Calculated properties

| compound | system | method | remark | result |
|---|---|---|---|---|
| gaseous InF3(thf) | name: trifluoro(tetrahydrofuran)indium | PBE0-D3(BJ)//ωB97X-D3(BJ) | not checked against measurements | IE_v 11.19 eV; AIE (cation rearranges) 9.51 eV; vertical EA 0.26 eV; AEA to a weakly bound anionic complex of fragments 1.59 eV; vertical detachment energy (VDE) of the anion as a loosely bound fragment complex 3.92 eV |
| gaseous NFBr | name: bromofluoronitrogen | ωB97M-V//ωB97X-D3(BJ) | not checked against measurements | IE_v 10.66 eV; IP_ad 10.38 eV; vertical EA 1.31 eV; AEA to a weakly bound anionic complex of fragments 1.92 eV |
| gaseous V(SH) | name: (sulfanyl)vanadium | PBE0-D3(BJ)//ωB97X-D3(BJ) | not checked against measurements | IE_v 7.14 eV; IP_ad 7.10 eV; electron affinity E(optimized neutral) − E(optimized anion) 0.77 eV |
| gaseous ZnMe2(PMe3) | name: dimethyl(trimethylphosphine)zinc | B2GP-PLYP-D3(BJ)//ωB97X-D3(BJ) | not checked against measurements | IE_v 8.13 eV; IP_ad 7.11 eV |
| gaseous TiF4(CO) | name: carbonyltetrafluorotitanium | PBE0-D3(BJ)//ωB97X-D3(BJ) | not checked against measurements | IE_v 13.69 eV; vertical EA 0.64 eV; electron affinity E(optimized neutral) − E(optimized anion) 1.49 eV; anion vertical electron detachment energy (VEDE) 2.44 eV |
| gaseous BrF4 | name: bromine tetrafluoride | PBE0-D3(BJ)//ωB97X-D3(BJ) | not checked against measurements | IE_v 12.37 eV; IP_ad 10.92 eV; vertical EA 3.82 eV; electron affinity E(optimized neutral) − E(optimized anion) 5.16 eV; anion vertical electron detachment energy (VEDE) 5.73 eV |
| gaseous Al(vinyl)3 | name: trivinylaluminium | B2GP-PLYP-D3(BJ)//ωB97X-D3(BJ) | not checked against measurements; an electronic state is unsure | IE_v 9.95 eV |
| gaseous SiH3F | name: fluorosilane | CCSD(T)//ωB97X-D3(BJ) | - | IE_v 12.86 eV |
| gaseous RhH(CO)2 | name: dicarbonylhydridorhodium | r2SCAN-D4//ωB97X-D3(BJ) | not checked against measurements | IE_v 8.38 eV; IP_ad 8.26 eV; vertical EA 1.12 eV; electron affinity E(optimized neutral) − E(optimized anion) 1.46 eV; anion vertical electron detachment energy (VEDE) 1.99 eV |
| gaseous RuI2(CO) | name: carbonyldiiodoruthenium | CCSD(T)//ωB97X-D3(BJ) | not checked against measurements | IE_v 8.56 eV; electron affinity E(optimized neutral) − E(optimized anion) 3.39 eV |
| gaseous WF3(OH) | name: trifluoro(hydroxo)tungsten | PBE0-D3(BJ)//ωB97X-D3(BJ) | not checked against measurements | IE_v 9.01 eV; IP_ad 8.11 eV; vertical EA 0.84 eV; electron affinity E(optimized neutral) − E(optimized anion) 1.47 eV; anion vertical electron detachment energy (VEDE) 2.01 eV |
| gaseous SeH(SMe) | name: hydrido(methanethiolato)selenium | CCSD(T)//ωB97X-D3(BJ) | not checked against measurements | IE_v 9.22 eV; IP_ad 8.36 eV; electron affinity E(optimized neutral) − E(optimized anion) 0.63 eV; anion vertical electron detachment energy (VEDE) 1.76 eV |
| gaseous IrCp(C2H4)(CO) | name: carbonyl(cyclopentadienyl)(ethylene)iridium | B2GP-PLYP-D3(BJ)//ωB97X-D3(BJ) | not checked against measurements | IE_v 7.61 eV; IP_ad 7.32 eV |
| gaseous RuCp | name: (cyclopentadienyl)ruthenium | PBE0-D3(BJ)//ωB97X-D3(BJ) | - | IE_v 5.76 eV |
| gaseous TiF4(OH2) | name: aquatetrafluorotitanium | r2SCAN-D4//ωB97X-D3(BJ) | not checked against measurements | IE_v 12.69 eV; vertical EA 0.40 eV; AEA to a weakly bound anionic complex of fragments 1.17 eV; vertical detachment energy (VDE) of the anion as a loosely bound fragment complex 2.60 eV |
| gaseous Ir(NMe2)3 | name: tris(dimethylamido)iridium | B2GP-PLYP-D3(BJ)//ωB97X-D3(BJ) | not checked against measurements | IE_v 6.66 eV; IP_ad 6.65 eV; electron affinity E(optimized neutral) − E(optimized anion) -0.22 eV; anion vertical electron detachment energy (VEDE) 0.78 eV |
| gaseous CF3SH | name: trifluoromethanethiol | ωB97M-V//ωB97X-D3(BJ) | - | IE_v 10.94 eV; IP_ad 10.64 eV |
| gaseous AlCpCl | name: chloro(cyclopentadienyl)aluminium | r2SCAN-D4//ωB97X-D3(BJ) | not checked against measurements | IE_v 7.22 eV; IP_ad 5.98 eV; vertical EA 0.65 eV; adiabatic electron affinity (rearranged anion) 1.55 eV; vertical detachment energy of the isomerized anion 2.72 eV |
| gaseous AlH(NMe2)2 | name: bis(dimethylamido)hydridoaluminium | r2SCAN-D4//ωB97X-D3(BJ) | this method's mean absolute error is over its lab check's limit | IE_v 7.36 eV |
| gaseous Ru(MeCp) | name: (methylcyclopentadienyl)ruthenium | ωB97M-V//ωB97X-D3(BJ) | - | IE_v 5.58 eV |
| gaseous Cu(nacnac)(PH3) | name: (N,N'-dimethyl-2,4-pentanediiminato)(phosphine)copper | ωB97M-V//ωB97X-D3(BJ) | not checked against measurements | IE_v 6.39 eV; IP_ad 6.25 eV |
| gaseous CN | name: cyano radical | ωB97M-V//ωB97X-D3(BJ) | not checked against measurements | IE_v 14.06 eV; vertical EA 4.18 eV; anion vertical electron detachment energy (VEDE) 4.19 eV |
| gaseous SiCl(NMe2)2 | name: chlorobis(dimethylamido)silicon | B2GP-PLYP-D3(BJ)//ωB97X-D3(BJ) | not checked against measurements | IE_v 7.10 eV; IP_ad 5.70 eV; vertical EA 0.59 eV; electron affinity E(optimized neutral) − E(optimized anion) 1.54 eV; anion vertical electron detachment energy (VEDE) 2.28 eV |
| gaseous SeCl4 | name: selenium tetrachloride | B2GP-PLYP-D3(BJ)//ωB97X-D3(BJ) | not checked against measurements | IE_v 10.39 eV; adiabatic ionisation energy (cation relaxes to weakly associated fragments) 9.67 eV; vertical EA 2.02 eV; anion vertical electron detachment energy (VEDE) 4.71 eV |